Computed values

HfTiS4, neutral Ti vacancy in a sheet, 36-atom cell, from the pure elements / optB86b-vdW (remark: doubtful: it includes the strain energy of another functional's geometry) / formation energy 7.87 eV
molybdenum monophosphide(10-10) (P63/mmc, no. 194), 8.3 Å thick / revPBE / work function 4.85 eV
AlScN2 (R-3m, no. 166), neutral v_Al center, 28-site supercell / PBEsol / mean outward shift of the defect site's first shell of neighbours 0.152 Å / largest shift of a host atom 0.160 Å
Al4CuAu (I422, no. 97), neutral Cu_Al center, 24-atom cell, μi = μi(pure element) / PBEsol / formation energy 0.57 eV
WHfCN (P3m1, no. 156), neutral v_N center, 36-atom cell, μi = μi(pure element) / PET-OMAD-S (machine-learned potential) / formation energy 3.66 eV
NbTaN (P3m1, no. 156) / PBEsol / lattice constant a 3.100 Å / lattice constant c 4.799 Å
GeSiC2(11-20) (R3m, no. 160), 7.9 Å thick / PBE / mean distance to the nearest neighbour 1.712 Å / distance between the film's outermost nuclei 6.871 Å / shortest distance between two atoms 1.349 Å
rock-salt potassium fluoride(001), 10.8 Å thick / PBE+D3 / calculated smallest direct gap 5.271 eV; vs experiment: bulk KF (Fm-3m): band gap 10.9 eV
GeSc2Te4 (I-4m2), Al substituting for Ge, 1 in 5 / PBE / substitution energy -0.09 eV
Ta2NiSe5 (Cmcm) / PBE+D3(BJ) / volume 21.2 Å³ per atom
cotunnite-type CaH2 (Pnma), (010) surface, 3.5 Å film / PBEsol / surface energy 0.66 J/m²
Pb2SSe(11-20) (R-3m, no. 166), 4.3 Å thick / PBEsol (remark: doubtful: it includes the strain energy of another functional's geometry) / surface energy 0.26 J/m²
TaNb (P4/nmm) / SCAN / density of states within about 0.4 eV of the Fermi level 1.335 states/eV per atom
ZnCdO2 (P3m1, no. 156), at a (0001) biaxial strain of -2.4%, indices referred to the ordered structure's axes / PBEsol / calculated gap between filled and empty levels 0.000 eV
NiPtSi2(100) (Pmn21, no. 31), 10.6 Å thick / PBE / work function 4.87 eV
NiPtFe2(110) (Pmmm, no. 47), 8.5 Å thick / PBEsol / density of states within about 0.2 eV of the Fermi level 0.901 states/eV per atom / spin polarisation near the Fermi level -58.06 % / largest spin moment on one atom 2.870 μB
SnAlMo2Ti4 (R-3m, no. 166), neutral Sn_Mo center, 32-atom cell, μi = μi(pure element) / PBE / formation energy 0.10 eV
AlB2P2As(11-20) (P3m1, no. 156), 10.0 Å thick / PBEsol / density of states within about 0.2 eV of the Fermi level 0.131 states/eV per atom
platinum ditelluride (P-3m1, no. 164), Sb_Te center, 16.7% Sb-doped / optB88-vdW / density of states within about 0.4 eV of the Fermi level 0.308 states/eV per atom
TaSeTe (R3m), sheet, 4 layers / PBE+D3(BJ) / density of states within about 0.2 eV of the Fermi level 0.857 states/eV per atom
W2Ta, (10-10) surface slab, parent-cubic {211} orientation, thickness of about 8 Å, with replacement of the outermost tungsten by molybdenum / PBEsol / density of states within about 0.2 eV of the Fermi level 0.934 states/eV per atom
AlGaAs2 (P2/m, no. 10), neutral v_Ga center, 32-site supercell / PBEsol / mean outward shift of the defect site's first shell of neighbours -0.023 Å / largest shift of a host atom 0.677 Å
Cd3Se2Te (P63mc), (10-10) surface, 3.8 Å film / r²SCAN / ionization energy 5.55 eV
Ag3Pd (Pm-3m) / PBEsol / density of states within about 0.4 eV of the Fermi level 0.272 states/eV per atom / shear modulus (Hill average) 40.87 GPa / Young's modulus (Hill average) 111.5 GPa / energy of mixing from Ag and Pd in the Fm-3m structure -47.25 meV/atom / Poisson's ratio (Hill average) 0.364 / longitudinal speed of sound in a polycrystal 4.147 km/s
CoFe2V(110) (P4/mmm, no. 123), 8.1 Å thick / PBEsol (remark: doubtful) / mean distance to the nearest neighbour 2.375 Å / distance between the film's outermost nuclei 6.179 Å / shortest distance between two atoms 2.351 Å
NbYSe4 (P2/m, no. 10), 2D form, 3-layer / PBE+D3(BJ) / cleavage energy 0.54 J/m²
CoSe (P-3m1), Sb substituting for Co, 1 in 18 / PBEsol / substitution energy 2.74 eV
CrMo2N3 (P-6m2, no. 187) / MACE-MPA-0 (machine-learned potential) / formation energy -0.40 eV per atom
In6P3Sb2As(010) (Cm, no. 8), 13.0 Å thick / PBEsol / electron affinity 4.17 eV
ZnGePAs (R3m) / revPBE (remark: doubtful: it includes the strain energy of another functional's geometry) / formation energy -0.08 eV per atom
NiCo2Fe (P4/mmm, no. 123) / SevenNet-l3i5 (machine-learned potential) / shear modulus (Hill average) 121.0 GPa / Young's modulus (Hill average) 333.8 GPa / elastic constant C11 668.0 GPa / elastic constant C12 278.2 GPa / elastic constant C13 405.7 GPa / elastic constant C33 665.5 GPa
Heusler InCo2Fe(110), 4.2 Å thick / PW91 / magnetic moment 1.38 μB per atom